CoF6In (space group R-3) was studied in DFT-HSE06, where its maximum site-projected spin moment equals 3.337 Bohr magnetons. Within HSE12s, AlCrN2Ti4 (space group P-6m2) is found to have a maximum site-projected spin moment of 3.558 Bohr magnetons.